Relaxed structures from a DFT study of these cases:
- a Ga dangling bond (backed by three N) with added OH near the interface of SiO2 on the polar faces of Al0.25Ga0.75N
- a Ga dangling bond (backed by three N) near the interface of SiO2 on the polar faces of Al0.25Ga0.75N

They can include metastable forms and reference structures, such as a clean host or a free molecule. Learned potentials proposed many of the starting structures, and made any amorphous part.

A periodic cell (Al20Ga59H6N75O74Si33, charge +2), relaxed in r2SCAN:
267
Lattice="11.4786 0 0 -0.4415 11.4701 0 0.8757 -0.6175 24.9292" pbc="T T T"
N 2.297 8.839 0.44
N 8.489 7.182 0.488
N 4.623 11.066 0.578
N 9.4 4.16 0.682
N 6.241 4.902 0.744
N 3.299 5.719 0.713
N 0.158 6.447 0.697
N 5.419 7.938 0.675
N 1.034 3.397 0.845
N 10.748 9.56 0.842
N 7.778 10.33 0.837
N 1.878 0.415 0.871
N 10.372 1.133 0.927
N 7.221 1.908 0.863
N 4.132 2.697 0.944
Ga 8.033 5.413 1.25
Ga 10.288 7.711 1.222
Ga 4.092 9.302 1.206
Ga 6.79 0.086 1.343
Ga 3.745 0.847 1.299
Ga 11.154 4.701 1.327
Ga 1.918 7.033 1.256
Ga 7.215 8.52 1.299
Al 1.047 10.062 1.27
Al 0.593 1.659 1.449
Ga 9.012 2.393 1.395
Ga 2.787 3.978 1.418
Al 5.019 6.184 1.373
Al 9.481 10.853 1.424
Ga 5.909 3.175 1.493
N 8.034 5.45 3.243
N 1.976 7.01 3.249
N 10.273 7.719 3.208
N 4.111 9.226 3.216
N 1.103 9.978 3.193
N 6.776 0.087 3.299
N 3.733 0.854 3.277
N 0.627 1.646 3.318
N 8.971 2.404 3.346
N 11.17 4.691 3.279
N 5.011 6.221 3.278
N 7.16 8.486 3.255
N 9.442 10.793 3.303
N 5.912 3.206 3.41
N 2.814 3.997 3.355
Ga 10.783 9.499 3.846
Ga 1.956 0.322 3.853
Ga 10.324 1.119 3.913
Ga 4.124 2.65 3.94
Ga 1.037 3.439 3.932
Ga 9.392 4.209 3.911
Al 6.32 4.977 3.921
Al 3.267 5.747 3.902
Ga 0.169 6.484 3.859
Ga 8.514 7.224 3.885
Al 5.427 7.99 3.868
Al 2.389 8.756 3.871
Ga 7.662 10.271 3.912
Ga 4.576 11.017 3.912
Ga 7.209 1.868 3.962
N 1.947 0.333 5.799
N 6.325 4.972 5.825
N 3.241 5.751 5.812
N 0.19 6.454 5.84
N 8.518 7.247 5.849
N 5.421 8.025 5.791
N 2.416 8.73 5.803
N 10.771 9.514 5.801
N 10.318 1.113 5.852
N 7.191 1.831 5.907
N 4.12 2.646 5.886
N 1.002 3.451 5.868
N 9.438 4.215 5.865
N 7.625 10.309 5.879
N 4.605 11.004 5.883
Ga 0.628 1.62 6.427
Ga 8.978 2.398 6.442
Al 11.181 4.701 6.433
Al 1.935 6.976 6.411
Ga 10.302 7.739 6.436
Ga 1.064 10.021 6.421
Ga 9.43 10.782 6.442
Al 6.763 0.079 6.499
Ga 3.706 0.832 6.47
Ga 5.903 3.183 6.488
Ga 2.791 3.956 6.452
Ga 8.078 5.464 6.513
Ga 5.011 6.248 6.508
Ga 7.177 8.512 6.507
Al 4.147 9.258 6.459
N 11.171 4.67 8.32
N 1.94 6.936 8.323
N 6.766 0.093 8.41
N 3.68 0.871 8.422
N 0.671 1.572 8.356
N 8.977 2.389 8.366
N 5.881 3.217 8.448
N 2.82 3.905 8.404
N 10.273 7.761 8.389
N 4.192 9.236 8.381
N 1.077 10.066 8.375
N 9.449 10.781 8.389
N 8.036 5.449 8.476
N 5.059 6.245 8.525
N 7.144 8.497 8.491
Ga 10.354 1.129 8.944
Al 4.137 2.644 8.932
Ga 0.127 6.458 8.919
Ga 2.393 8.743 8.904
Al 1.954 0.341 9.015
Ga 7.222 1.893 9.041
Ga 1.012 3.373 8.984
Ga 9.414 4.163 9.019
Ga 3.278 5.668 9.04
Ga 10.801 9.522 9.027
Al 6.322 4.943 9.143
Ga 8.52 7.244 9.106
Ga 7.683 10.298 9.058
Ga 4.553 11.049 9.083
Al 5.427 8.013 9.176
N 10.384 1.222 10.825
N 4.124 2.691 10.775
N 0.137 6.499 10.849
N 2.383 8.634 10.828
N 1.957 0.307 10.906
N 0.948 3.318 10.924
N 9.427 4.099 10.943
N 7.283 1.899 10.989
N 10.847 9.545 11.009
N 7.774 10.338 11.002
N 6.323 4.927 11.106
N 3.189 5.65 11.121
N 8.523 7.264 11.059
N 4.509 11.045 11.086
Al 1.868 6.925 11.211
N 5.355 8.084 11.166
Ga 2.712 3.769 11.457
Ga 11.189 4.685 11.491
Ga 1.185 10.007 11.549
Ga 9.597 10.923 11.476
Ga 6.784 0.122 11.613
Ga 3.682 1.014 11.616
Al 9.047 2.341 11.587
Ga 5.85 3.071 11.595
Al 0.677 1.501 11.71
Ga 8.144 5.416 11.671
Ga 10.322 7.757 11.704
Al 3.928 9.329 11.666
Ga 4.995 6.218 11.838
Ga 7.224 8.578 11.758
O 2.289 2.119 12.783
O 11.366 0.376 12.996
O 5.181 2.051 13.065
O 2.547 9.696 13.065
O 11.453 5.143 13.231
H 10.491 7.9 13.236
O 9.302 1.964 13.264
O 6.912 -0.089 13.376
O 8.762 5.268 13.359
O 7.413 8.906 13.542
H 2.463 2.19 13.738
O 5.043 6.051 13.656
Si 10.185 0.872 14.064
Si 10.155 5.25 14.178
Si 7.361 10.366 14.249
O 8.888 10.981 14.361
O 3.525 7.888 14.639
Si 5.269 2.397 14.657
Si 2.928 9.381 14.666
O 6.437 3.532 14.763
O 4.079 10.477 14.84
O 3.749 2.905 15.02
Si 4.231 6.466 14.991
O 10.206 3.991 15.175
O 3 5.401 15.216
O 10.166 6.567 15.151
O 10.898 1.482 15.374
O 5.626 1.194 15.665
O 1.235 3.369 15.661
O 6.587 10.361 15.679
Si 2.751 3.917 15.821
O 1.8 9.489 15.8
O 7.822 5.626 15.871
Si 5.143 11.061 15.907
Si 11.163 2.978 15.965
Si 7.188 4.124 16.078
Si 9 6.709 16.267
O 5.105 6.604 16.377
O 8.643 8.295 16.44
O 10.898 9.7 16.64
O 8.205 3.027 16.685
O 6.007 4.3 17.177
Si 0.928 9.417 17.177
Si 9.441 9.431 17.303
O 3.104 3.887 17.367
O 4.565 10.672 17.355
O 10.685 3.029 17.52
O 8.578 10.783 17.542
Si 5.649 5.789 17.71
O 9.531 6.243 17.724
O 1.037 7.971 17.935
Si 9.125 2.968 18.032
O 1.41 10.572 18.231
O 6.991 6.314 18.496
O 8.883 1.599 18.831
Si 3.168 4.673 18.767
O 4.457 5.661 18.788
O 9.799 8.926 18.807
Si 5.278 -0.379 18.895
Si 8.422 0.059 18.876
O 1.854 5.597 18.935
Si 8.503 5.803 18.905
O 6.837 -0.034 18.986
O 8.664 4.189 19.005
O 4.462 0.995 19.172
Si 1.391 7.108 19.282
Si 1.62 -0.349 19.758
O 3.319 3.48 19.829
O 4.418 9.827 19.835
O 2.037 1.2 19.978
O 2.633 7.846 20.006
Si 3.503 1.906 20.113
Si 9.877 9.857 20.143
O 11.113 10.893 20.138
O 8.562 10.782 20.198
O 8.958 6.479 20.291
O 11.611 6.929 20.304
Si 3.236 9.158 20.725
O 2.067 10.276 20.817
Si 10.208 7.154 21.066
O 9.999 8.746 21.295
O 4.23 1.924 21.56
O 5.852 -0.18 22.055
O 3.631 8.726 22.252
Si 5.204 1.189 22.585
O 10.131 6.494 22.581
O 6.134 8.652 23.143
O 5.362 4.203 23.211
O 1.569 7.305 23.223
O 11.492 4.267 23.277
O 2.757 4.692 23.341
O 10.188 1.912 23.389
O 6.395 1.988 23.361
O 8.797 4.12 23.367
O 7.402 6.255 23.39
O 1.558 0.891 23.503
O 4.686 6.609 23.517
Si 2.688 8.39 23.547
Ga 6.013 10.389 23.512
O 8.2 -0.547 23.562
O 8.711 8.337 23.567
O 10.337 10.351 23.618
O 4.148 0.583 23.729
Ga 7.039 3.781 23.723
Ga 1.192 5.572 23.663
Si 8.962 6.755 23.673
O 1.954 9.854 23.696
Si 10.216 3.461 23.79
Si 4.202 5.082 23.842
Si 6.152 7.248 23.823
Ga 11.287 0.593 23.864
Si 2.706 -0.068 24.039
Si 8.86 9.865 23.991
H 1.939 2.768 24.748
H 11.57 9.036 24.75
H 8.073 1.259 24.766
H 5.109 2.127 24.861

A periodic cell (Al20Ga59H6N75O74Si33), relaxed in r2SCAN:
267
Lattice="11.4786 0 0 -0.4415 11.4701 0 0.8757 -0.6175 24.9292" pbc="T T T"
N 2.286 8.836 0.444
N 8.482 7.173 0.487
N 4.611 11.058 0.582
N 9.389 4.153 0.681
N 6.227 4.89 0.743
N 3.281 5.714 0.72
N 0.146 6.444 0.701
N 5.409 7.927 0.684
N 1.021 3.392 0.845
N 10.742 9.561 0.839
N 7.772 10.32 0.836
N 1.867 0.413 0.86
N 10.361 1.129 0.925
N 7.211 1.9 0.863
N 4.12 2.694 0.948
Ga 8.017 5.403 1.25
Ga 10.279 7.71 1.228
Ga 4.081 9.296 1.213
Ga 6.78 0.08 1.345
Ga 3.732 0.845 1.303
Ga 11.141 4.697 1.335
Ga 1.907 7.03 1.264
Ga 7.207 8.512 1.303
Al 1.039 10.064 1.277
Ga 8.999 2.388 1.4
Ga 2.773 3.971 1.424
Al 5.006 6.17 1.375
Al 9.472 10.851 1.431
Al 0.581 1.653 1.453
Ga 5.897 3.166 1.496
N 8.021 5.45 3.239
N 10.262 7.723 3.208
N 4.094 9.227 3.219
N 1.09 9.984 3.195
N 6.763 0.088 3.297
N 3.716 0.855 3.279
N 0.615 1.645 3.317
N 8.96 2.405 3.344
N 11.158 4.691 3.282
N 4.994 6.219 3.277
N 1.961 7.015 3.253
N 7.147 8.485 3.254
N 9.432 10.794 3.304
N 5.897 3.206 3.409
N 2.796 3.998 3.359
Ga 1.94 0.328 3.871
Ga 10.311 1.124 3.922
Ga 4.11 2.653 3.942
Ga 1.019 3.437 3.943
Ga 9.377 4.21 3.917
Al 6.306 4.976 3.918
Al 3.25 5.75 3.905
Ga 0.152 6.484 3.867
Ga 8.503 7.224 3.888
Al 5.412 7.989 3.863
Al 2.37 8.762 3.879
Ga 10.771 9.503 3.858
Ga 7.649 10.274 3.913
Ga 4.561 11.022 3.914
Ga 7.197 1.873 3.964
N 1.93 0.341 5.817
N 6.311 4.975 5.816
N 3.221 5.759 5.81
N 0.175 6.457 5.843
N 8.512 7.249 5.843
N 5.402 8.03 5.778
N 2.393 8.742 5.809
N 10.765 9.517 5.808
N 10.305 1.114 5.856
N 7.177 1.84 5.902
N 4.103 2.651 5.883
N 0.983 3.447 5.876
N 9.426 4.216 5.864
N 7.611 10.312 5.872
N 4.587 11.011 5.883
Al 11.166 4.704 6.438
Al 1.916 6.987 6.418
Ga 9.42 10.783 6.444
Al 6.753 0.09 6.484
Ga 3.689 0.844 6.479
Ga 0.604 1.619 6.457
Ga 8.968 2.399 6.451
Ga 5.885 3.188 6.49
Ga 2.772 3.961 6.452
Ga 8.067 5.466 6.51
Ga 4.999 6.25 6.501
Ga 10.293 7.748 6.453
Ga 7.164 8.509 6.493
Al 4.13 9.259 6.452
Ga 1.046 10.034 6.453
N 11.16 4.68 8.319
N 1.919 6.965 8.324
N 6.749 0.109 8.382
N 3.663 0.893 8.438
N 0.638 1.57 8.397
N 8.965 2.384 8.371
N 5.853 3.228 8.45
N 2.801 3.92 8.394
N 10.268 7.777 8.402
N 4.167 9.237 8.369
N 1.059 10.098 8.422
N 9.429 10.77 8.382
N 8.021 5.447 8.464
N 5.049 6.249 8.502
N 7.123 8.483 8.46
Ga 0.106 6.468 8.935
Ga 2.37 8.765 8.922
Al 1.948 0.375 9.049
Ga 10.301 1.104 8.972
Ga 7.198 1.909 9.029
Al 4.108 2.677 8.953
Ga 1.001 3.39 8.989
Ga 9.399 4.166 9.008
Ga 3.262 5.691 9.028
Ga 7.65 10.285 9
Ga 4.549 11.049 9.037
Al 6.311 4.952 9.136
Ga 8.506 7.242 9.096
Ga 10.769 9.542 9.073
Al 5.412 8.013 9.151
N 4.079 2.733 10.805
N 10.298 1.123 10.875
N 0.948 3.312 10.913
N 9.412 4.101 10.922
N 0.141 6.491 10.863
N 2.35 8.689 10.861
N 7.689 10.292 10.917
N 1.987 0.398 11
N 7.247 1.913 10.983
N 3.192 5.721 11.036
N 8.53 7.243 11.037
N 4.521 11.032 11.028
N 6.313 4.932 11.099
N 5.333 8.081 11.145
N 10.82 9.58 11.076
Al 1.862 6.958 11.196
Ga 6.788 0.109 11.53
Ga 3.792 1.007 11.55
Ga 11.173 4.675 11.481
Ga 9.43 10.838 11.539
Al 0.552 1.553 11.57
Al 9.016 2.364 11.56
Ga 5.823 3.085 11.604
Ga 2.707 3.883 11.551
Ga 1.168 10.062 11.578
Ga 8.158 5.412 11.662
Ga 10.318 7.747 11.738
Ga 7.213 8.539 11.675
Al 3.934 9.341 11.667
Ga 4.977 6.217 11.805
O 5.082 1.985 13.056
O 2.683 9.757 13.113
O 11.7 0.923 13.169
O 11.432 5.064 13.248
O 6.946 -0.107 13.296
O 9.308 2.118 13.253
O 2.37 3.529 13.295
H 10.549 7.83 13.251
O 8.751 5.27 13.362
O 7.551 8.88 13.443
H 1.508 3.943 13.473
O 5.015 6.011 13.623
O 9.089 11.017 13.738
Si 10.295 1.064 13.964
Si 7.515 10.371 14.039
Si 10.127 5.211 14.19
O 3.319 7.701 14.586
Si 5.278 2.26 14.672
O 6.461 3.404 14.745
Si 3.029 9.28 14.681
O 4.407 10.064 14.912
Si 4.179 6.36 14.961
O 10.185 3.972 15.217
O 10.168 6.523 15.177
O 3.861 2.685 15.289
O 3.048 5.245 15.286
O 10.638 1.436 15.497
O 5.739 1.001 15.563
O 6.95 10.409 15.564
O 1.179 3.211 15.683
Si 2.731 3.726 15.78
O 1.917 9.524 15.827
O 7.813 5.584 15.876
Si 5.418 10.897 15.862
Si 11.099 2.927 16.017
Si 7.17 4.075 16.051
O 5.105 6.621 16.309
Si 9.008 6.656 16.283
O 8.695 8.255 16.505
O 8.165 3.007 16.747
O 10.955 9.667 16.655
O 5.951 4.286 17.104
Si 0.999 9.386 17.174
O 2.935 3.788 17.376
Si 9.506 9.39 17.351
O 4.917 10.554 17.352
O 10.651 3.046 17.582
Si 5.615 5.779 17.636
O 8.635 10.736 17.63
O 9.506 6.171 17.748
O 1.088 7.926 17.919
Si 9.096 2.961 18.083
O 1.479 10.527 18.244
O 6.946 6.278 18.474
Si 3.144 4.612 18.717
O 4.397 5.65 18.677
Si 5.396 -0.464 18.905
O 8.903 1.583 18.883
Si 8.453 5.778 18.919
O 9.902 8.904 18.851
Si 8.497 0.032 18.963
O 1.848 5.542 18.998
O 4.511 0.886 19.105
O 8.606 4.165 19.071
O 6.924 -0.077 19.173
Si 1.396 7.062 19.287
Si 1.715 -0.362 19.76
O 3.446 3.443 19.785
O 4.473 9.723 19.793
O 2.119 1.194 19.942
O 2.607 7.83 20.03
Si 3.608 1.863 20.056
Si 9.983 9.836 20.187
O 11.22 10.867 20.176
O 8.913 6.503 20.285
O 11.587 6.879 20.277
O 8.685 10.778 20.272
Si 3.287 9.12 20.726
O 2.181 10.297 20.824
Si 10.198 7.122 21.059
O 10.071 8.717 21.329
O 4.346 1.892 21.491
O 5.784 -0.264 22.077
O 3.651 8.669 22.252
Si 5.245 1.154 22.585
O 10.104 6.452 22.566
O 5.338 4.171 23.236
O 1.551 7.312 23.234
O 6.152 8.631 23.156
O 11.475 4.27 23.282
O 2.744 4.699 23.341
O 6.445 1.927 23.366
O 10.189 1.911 23.378
O 8.772 4.099 23.377
O 7.395 6.249 23.394
O 1.542 0.88 23.491
O 4.677 6.6 23.534
Si 2.692 8.381 23.548
Ga 6.011 10.369 23.52
O 8.197 -0.565 23.561
O 8.734 8.326 23.56
O 10.333 10.347 23.612
O 4.125 0.649 23.726
Ga 7.011 3.709 23.723
Ga 1.181 5.572 23.673
Si 8.952 6.74 23.674
O 1.99 9.862 23.669
Si 10.2 3.456 23.792
Si 4.195 5.069 23.846
Si 6.145 7.23 23.835
Ga 11.276 0.59 23.873
Si 2.71 -0.056 24.026
Si 8.859 9.854 23.991
H 1.927 2.764 24.749
H 11.563 9.037 24.747
H 8.048 1.254 24.766
H 5.086 2.12 24.863

A periodic cell (Al20Ga59H6N75O74Si33, charge +2), relaxed in r2SCAN:
267
Lattice="11.4786 0 0 -0.4415 11.4701 0 0.8757 -0.6175 24.9292" pbc="T T T"
N 2.287 8.819 0.449
N 8.482 7.159 0.493
N 4.61 11.044 0.579
N 9.393 4.139 0.69
N 3.283 5.7 0.723
N 0.15 6.428 0.709
N 5.41 7.915 0.684
N 6.231 4.877 0.753
N 10.742 9.541 0.847
N 7.77 10.303 0.843
N 1.867 0.395 0.868
N 10.362 1.114 0.933
N 7.213 1.885 0.866
N 1.023 3.377 0.852
N 4.121 2.679 0.956
Ga 8.02 5.388 1.248
Ga 10.28 7.692 1.228
Ga 4.082 9.282 1.205
Ga 6.778 0.064 1.336
Ga 3.733 0.828 1.295
Ga 11.144 4.681 1.336
Ga 1.91 7.014 1.262
Ga 7.206 8.496 1.301
Al 1.04 10.045 1.274
Ga 9.001 2.372 1.397
Ga 2.775 3.957 1.422
Al 5.008 6.157 1.372
Al 9.473 10.835 1.426
Al 0.582 1.637 1.452
Ga 5.9 3.15 1.495
N 8.025 5.43 3.249
N 10.264 7.699 3.221
N 4.095 9.204 3.221
N 1.089 9.958 3.203
N 6.764 0.066 3.296
N 3.717 0.832 3.28
N 0.617 1.624 3.322
N 8.964 2.384 3.348
N 11.161 4.672 3.294
N 4.994 6.199 3.281
N 1.961 6.99 3.265
N 7.149 8.463 3.262
N 9.434 10.771 3.308
N 5.901 3.183 3.415
N 2.799 3.977 3.365
Ga 1.941 0.305 3.856
Ga 10.313 1.101 3.91
Ga 4.112 2.629 3.93
Ga 1.023 3.414 3.935
Ga 9.38 4.186 3.91
Al 6.307 4.956 3.906
Al 3.252 5.727 3.901
Ga 0.156 6.463 3.866
Ga 8.504 7.203 3.885
Al 5.411 7.969 3.855
Al 2.374 8.737 3.874
Ga 10.769 9.481 3.852
Ga 7.65 10.255 3.901
Ga 4.564 10.997 3.9
Ga 7.201 1.847 3.953
N 1.928 0.308 5.811
N 6.312 4.953 5.814
N 3.222 5.73 5.823
N 5.4 8.003 5.782
N 2.396 8.706 5.821
N 10.757 9.486 5.821
N 10.309 1.084 5.855
N 7.187 1.808 5.9
N 4.108 2.621 5.884
N 0.986 3.42 5.881
N 9.431 4.185 5.873
N 0.177 6.43 5.874
N 8.513 7.224 5.863
N 7.613 10.29 5.876
N 4.591 10.98 5.878
Ga 0.606 1.588 6.438
Ga 8.975 2.363 6.44
Ga 2.777 3.926 6.434
Al 11.169 4.668 6.429
Al 1.923 6.956 6.419
Ga 10.292 7.719 6.444
Al 4.132 9.237 6.446
Ga 1.048 10.001 6.424
Ga 9.416 10.763 6.436
Al 6.75 0.062 6.476
Ga 3.691 0.805 6.451
Ga 5.898 3.157 6.458
Ga 8.068 5.43 6.486
Ga 5.001 6.224 6.485
Ga 7.157 8.494 6.471
N 11.166 4.638 8.337
N 6.744 0.077 8.387
N 3.657 0.845 8.41
N 0.643 1.54 8.387
N 8.985 2.347 8.374
N 5.88 3.195 8.42
N 2.808 3.874 8.398
N 1.928 6.917 8.366
N 4.164 9.213 8.376
N 1.052 10.047 8.404
N 9.427 10.75 8.399
N 8.023 5.408 8.462
N 5.047 6.219 8.515
N 10.266 7.738 8.454
N 7.107 8.469 8.456
Al 4.143 2.616 8.885
Ga 0.123 6.415 8.89
Ga 2.377 8.741 8.915
Al 1.941 0.325 9.016
Ga 10.327 1.083 8.994
Ga 7.215 1.872 9.009
Ga 1.012 3.338 8.969
Ga 9.395 4.122 8.987
Ga 3.28 5.628 9.016
Ga 8.449 7.211 9.023
Ga 10.775 9.539 9.016
Ga 7.642 10.268 9.007
Ga 4.538 11.032 9.047
Al 6.307 4.912 9.108
Al 5.401 7.99 9.145
N 4.164 2.662 10.72
N 1.951 0.294 10.917
N 10.369 1.101 10.906
N 0.962 3.299 10.94
N 9.427 4.069 10.931
N 0.142 6.444 10.918
N 2.357 8.636 10.858
N 7.693 10.277 10.937
N 7.297 1.879 10.966
N 8.469 7.219 11.011
N 6.322 4.909 11.086
N 3.188 5.619 11.111
N 4.492 11.03 11.056
Al 1.9 6.91 11.164
N 5.324 8.055 11.152
N 10.812 9.515 11.163
Ga 10.254 7.718 11.299
Ga 2.767 3.728 11.436
Ga 11.176 4.617 11.431
Ga 6.764 0.103 11.537
Ga 3.689 1.002 11.562
Al 9.056 2.306 11.562
Ga 5.872 3.046 11.558
Ga 8.143 5.371 11.602
Ga 1.19 10.013 11.599
Ga 9.434 10.841 11.55
Al 0.679 1.493 11.693
Ga 7.176 8.556 11.706
Al 3.929 9.328 11.664
Ga 4.994 6.191 11.81
O 2.457 2.22 12.748
O 5.23 2.092 13.064
O 2.62 9.742 13.1
O 11.66 0.725 13.2
O 6.91 -0.112 13.304
O 9.375 2.123 13.267
O 11.523 5.138 13.34
O 8.911 5.427 13.253
O 7.523 8.878 13.477
O 5.036 6.025 13.633
H 2.707 2.24 13.689
H 0.721 4.668 13.858
O 9.023 11.012 13.853
Si 10.286 1.01 14.004
Si 7.454 10.373 14.086
Si 10.091 5.308 14.278
O 3.379 7.771 14.603
Si 5.323 2.364 14.658
Si 2.992 9.336 14.686
O 6.473 3.517 14.809
Si 4.183 6.401 14.948
O 4.304 10.226 14.893
O 3.784 2.811 15.08
O 2.97 5.285 15.123
O 10.233 4.032 15.208
O 10.182 6.648 15.179
O 10.693 1.485 15.502
O 5.677 1.116 15.605
O 1.203 3.323 15.602
O 6.847 10.444 15.592
Si 2.752 3.831 15.819
O 7.877 5.634 15.842
O 1.869 9.533 15.821
Si 5.336 10.992 15.881
Si 11.124 2.962 16.028
Si 7.214 4.138 16.112
O 5.049 6.562 16.336
Si 9.004 6.762 16.31
O 8.666 8.343 16.499
O 8.243 3.068 16.741
O 10.934 9.719 16.656
O 6.026 4.322 17.194
Si 0.972 9.427 17.189
O 3.048 3.895 17.364
Si 9.487 9.471 17.363
O 4.83 10.627 17.358
O 10.707 3.107 17.584
O 8.627 10.822 17.618
Si 5.629 5.809 17.698
O 9.528 6.252 17.746
O 1.058 7.963 17.919
Si 9.142 3.015 18.106
O 1.458 10.569 18.248
O 6.979 6.359 18.458
Si 3.165 4.67 18.776
O 4.439 5.678 18.767
Si 5.372 -0.407 18.919
O 8.934 1.642 18.896
Si 8.481 5.85 18.931
O 9.866 8.958 18.852
Si 8.486 0.095 18.967
O 1.854 5.59 18.96
O 6.907 0.002 19.125
O 4.49 0.941 19.13
O 8.647 4.236 19.058
Si 1.391 7.11 19.29
Si 1.695 -0.337 19.777
O 3.395 3.464 19.798
O 4.471 9.772 19.801
O 2.095 1.218 19.967
O 2.623 7.864 20.002
Si 3.581 1.887 20.101
Si 9.956 9.878 20.201
O 11.195 10.904 20.178
O 8.925 6.559 20.296
O 11.593 6.915 20.284
O 8.654 10.819 20.27
Si 3.288 9.149 20.73
O 2.163 10.31 20.826
Si 10.212 7.161 21.085
O 10.068 8.755 21.336
O 4.326 1.922 21.525
O 5.785 -0.246 22.069
O 3.649 8.677 22.246
Si 5.24 1.161 22.602
O 10.117 6.464 22.573
O 5.35 4.18 23.231
O 1.563 7.292 23.227
O 6.146 8.624 23.151
O 11.478 4.261 23.285
O 2.749 4.68 23.343
O 6.439 1.928 23.385
O 10.184 1.901 23.386
O 8.78 4.106 23.388
O 7.392 6.239 23.392
O 1.541 0.865 23.498
O 4.667 6.6 23.539
Si 2.698 8.366 23.547
Ga 6.01 10.364 23.505
O 8.197 -0.577 23.564
O 8.728 8.312 23.566
O 10.333 10.333 23.628
O 4.125 0.63 23.736
Ga 7.017 3.711 23.727
Ga 1.188 5.556 23.677
Si 8.95 6.725 23.678
O 1.988 9.843 23.678
Si 10.205 3.447 23.797
Si 4.198 5.062 23.845
Si 6.142 7.223 23.831
Ga 11.273 0.579 23.876
Si 2.707 -0.074 24.033
Si 8.856 9.84 23.997
H 8.05 1.243 24.769
H 1.927 2.75 24.755
H 11.564 9.016 24.754
H 5.095 2.11 24.872
